{"compound": "GaTe", "space_group": "I4/mcm, no. 140", "method": "DFT-PBEsol", "ΔE_f [eV per atom]": -0.2, "lab value": "GaTe (C2/m): formation enthalpy -78 kJ/mol (298 K, calorimetry)"}
{"compound": "Ti2NCl", "space_group": "P-3m1, no. 164", "system": "(10-10) surface plane, 10.5 Å film", "method": "DFT-PBEsol", "E_vac − E_F [eV]": 3.8}
{"compound": "MgO", "system": "(110) film, about 14 Å thick, with Zn for the outermost Mg", "method": "DFT (LDA)", "E_vac − E_VBM [eV]": 5.5}
{"compound": "ordered Ga0.5Al0.5N", "space_group": "P3m1, no. 156", "system": "(11-20) surface plane, 6.2 Å film", "method": "HSE06@PBE", "CBM depth below vacuum [eV]": 3.1}
{"compound": "In2Al4NAs5", "space_group": "P3m1, no. 156", "system": "neutral In-on-Al antisite (site 2 of 4), 36-atom cell", "method": "DFT-r2SCAN", "remark": "doubtful: the k-points may have missed a band edge, or a crossing of bands", "calculated widest gap in the density of states around E_F [eV]": 0.215}
{"compound": "CaMg2Sb2", "space_group": "P-3m1, no. 164", "system": "(0001) surface plane, 7.5 Å film", "method": "PBE+D3(BJ)", "calculated bandgap [eV]": 1.5}
{"compound": "SnO2", "space_group": "P3121, no. 152", "system": "(0001) surface plane, 10.4 Å film", "method": "DFT-r2SCAN", "CBM depth below vacuum [eV]": 5.4, "lab value": "SnO2 (P42/mnm): electron affinity 4.8 eV"}
{"compound": "Al2NP", "space_group": "P3m1, no. 156", "system": "(11-20) surface plane, 10.5 Å film", "method": "DFT-HSE06", "CBM depth below vacuum [eV]": 3.7}
{"compound": "CoCl2", "system": "neutral Co vacancy in a sheet, 36-atom cell", "method": "DFT-PBE", "CBM depth below vacuum [eV]": 6.5}
{"compound": "BaC2N2S2", "space_group": "C2/c, no. 15", "system": "neutral C vacancy defect, 28-atom cell", "method": "DFT-PBEsol", "remark": "doubtful", "calculated widest gap in the density of states around E_F [eV]": 1.408}
{"compound": "NaRuO2", "space_group": "R-3m", "system": "(11-20) surface, 4.7 Å film", "method": "DFT-PBE", "remark": "doubtful", "largest atomic spin magnetic moment [μB]": 0.961}
{"compound": "InAlPSb", "space_group": "P3m1, no. 156", "system": "(11-20) surface plane, 6.4 Å film", "method": "WC", "calculated E_g^dir [eV]": 0.670}